At the RPBE//r²SCAN+rVV10 level, the reaction CH3* + H* → CH4(g) (recombinative desorption) at two neighbouring rebonded atoms at a step's foot (Si-CH3 and Si-H) on otherwise uncovered (2×1) Si(001) with SB steps in the rebonded configuration (lateral cell area of 4.73 nm²) (remark: r2SCAN+rVV10 missed its lab check on barriers; a structure isn't fully relaxed; its electronic state is in doubt; the steps were kept buckled, though a level form with spins is lower in some methods) shows a forward activation energy of 2.88 eV. At the r²SCAN+rVV10 level, a full inhibitor layer of dichlorodimethylsilane (bound by SiMe2Cl2 + H* → SiC2H6Cl* + HCl) on methylated amorphous SiO2 as a model for SiOCH, with 2.8 Si–CH3 nm⁻² and 1.4 OH nm⁻² (1.45 nm² slab cell, inhibitor loading 0.7 molecules/nm²) (remark: another form might fill its gaps; one patch of a glass that a learned potential made; the slab may have a lower form; this layer may not form) shows an energy of the highest occupied electronic state of the slab with respect to the vacuum level of -7.40 eV and a slab CBM vs. vacuum of -1.37 eV. At the HSE06 on r²SCAN geometries level, an O atom (bonded to 2 In and 1 Ga; 3.48 Å from the defect) at interstitial H (charge -1; as a hydroxyl; nearest metals In at 2.6 Å, In at 2.8 Å, Zn at 2.8 Å, In at 2.9 Å and Zn at 3.0 Å) in a-In–Ga–Zn–O with cation ratio In:Ga:Zn = 4:2:3 (remark: such values missed their lab check; a learned potential made the glass; it may ionize in a larger cell; metals trap two of the electrons, and in HSE06 such forms are almost never as stable as charge +1) shows a nuclear quadrupole coupling constant C_Q of ¹⁷O of 5.03 MHz. According to CCSD(T)//PBE0-D3(BJ), the gas-phase reaction Hf(nBu)Cl3 → HfHCl3 + C4H8 (C4H8: 1-butene) (remark: not checked against measurements; the saddle lies below the separated products) has a Δ‡H at 298 K (one step) of 115.0 kJ/mol. According to rev-vdW-DF2, SiCl3N(CH3)2 adsorbed on the Si-terminated TaSi2(10-12) surface (remark: this method missed its lab check) has a chemisorption or physisorption energy (negative if bound) of -0.73 eV and a formation energy relative to CH4(g), NH3(g), SiH4(g), HCl(g) and H2(g) of -1.82 eV. According to B2GP-PLYP-D3(BJ)//ωB97X-D3(BJ), electron-impact cracking of MoO2FCl gas to MoO2F⁺ + Cl + 2e⁻ (remark: not checked against measurements) has a thermochemical reaction threshold ΔE(0 K) of 13.69 eV. At the r²SCAN+rVV10 level, pyridine adsorbed on chlorinated monoclinic HfO2(-111), with 2.3 terminal Cl and 6.9 bridging Cl per nm² (coverage 0.76 per nm², intact) shows a substrate deformation energy E_def,sub of 0.05 eV, an adsorbate preparation energy of 0.01 eV, an adsorbate-surface interaction energy E_int at the adsorbed geometry of -0.53 eV and a nonlocal dispersion contribution to the adsorption energy of -0.27 eV. At the scalar-relativistic CCSD(T) level, a two-atom system of uncharged Xe and W in free space (lowest electronic state obtained, classical binary collision, repulsive part of the potential only, energy in the centre-of-mass frame) (remark: not checked against measurements; less sure, as one determinant describes the pair poorly) shows an elastic momentum-transfer cross section Q_m at 100 eV of 6.00 Å², an elastic momentum-transfer cross section Q_m at 300 eV of 3.83 Å² and an elastic momentum-transfer cross section Q_m at 1000 eV of 2.16 Å². At the r²SCAN+rVV10 level, wurtzite AlN with Mg on 12.5% of the cation sites and Sn on 12.5% of the cation sites (stress-free, one quasi-random Al36Mg6Sn6N48 cell) (remark: this method missed its lab check) shows a basal-plane high-frequency permittivity ε_∞,11, 3 ∥ c of 4.58 and an electronic dielectric constant along [0001] of 4.83. At the r²SCAN+rVV10 level, the reaction H2S(g) → S(surface) + H2(g) on S-covered Al(110) at a coverage of 4.4 S atoms/nm², starting from the clean surface (A = 0.90 nm² per surface cell) (remark: this method missed its lab check; a rebuilt layer, which a real surface needn't reach) shows an average reaction energy from zero to this coverage of -1.87 eV. At the HSE06 level, an O atom (bonded to 2 Si at 1.65 to 1.68 Å and 1 Hf at 2.25 Å; 0.6 Å into the amorphous SiO2 from the interface) in a stack of amorphous HfO2 on amorphous SiO2 (model 2) (remark: one small model of the interface) shows a net charge on O from ground-state IAO population analysis of -0.87 e. At the CCSD(T)//ωB97X-D3(BJ) level, the gas-phase abstraction SiH(CH3)3 + H → SiH(CH2)(CH3)2 + H2 (remark: the same calculation in ωB97M-V missed its lab check on activation energies) shows a 298 K activation enthalpy for the doublet channel measured from the separated-reactant asymptote of 37.4 kJ/mol.